Simulation summary

| formula | system | theory | remark | electron affinity (adiabatic, anion in loosely held pieces) [eV] |
|---|---|---|---|---|
| gaseous ZnEt2(PMe3) | name: diethyl(trimethylphosphine)zinc | ωB97M-V//ωB97X-D3(BJ) | not checked against measurements; the ion is at best metastable; a dipole-bound anion wouldn't show in this basis | -0.59 |